Simulation summary

| compound | symmetry | functional | result |
|---|---|---|---|
| K2Ag2SrCl6 | C2/m | r2SCAN+rVV10 | hole mass (along b) 1.6 m_e; hole mass (at 14° from a) 2.7 m_e; hole mass (at 14° from the normal to the ab plane) 17 m_e |
| ScZrCd6 | P-6m2 | r2SCAN meta-GGA | mean Bader basin volume (Sc) 12.9 Å³; mean Bader basin volume (Zr) 17.4 Å³; mean Bader basin volume (Cd) 22.9 Å³ |
| LaSc4Cu5 | P4/mmm | r2SCAN meta-GGA | colour CIELAB (L*) 71; colour CIELAB (a*) 8; colour CIELAB (b*) 5; colour CIELAB (C*) 9 |
| Ca5Ge2N6 | C2/c | r2SCAN meta-GGA | hole mass (at 20° from a) 0.91 m_e; hole mass (at 12° from [101]) 2.1 m_e; hole mass (along b) 11 m_e |
| MgPdAgIn | F-43m | r2SCAN meta-GGA | interband ε2 (0.5 eV) 30; interband ε2 (0.75 eV) 6.1; interband ε2 (1 eV) 2.4; interband ε2 (1.25 eV) 1.3; interband ε2 (1.5 eV) 0.87; interband ε2 (2 eV) 0.71 |
| Li3Sr2IrO6 | P-1 | r2SCAN meta-GGA | mean electron effective mass 36.00 electron masses |
| K3PdF6 | P2_1/c | HSE06 hybrid DFT | sizes of the largest moments within atomic spheres (Pd) 0.62 μB; sizes of the largest moments within atomic spheres (F) 0.12 μB |
| C2H12O4S | P21/c | r2SCAN+rVV10 | formation energy -0.7 eV per atom |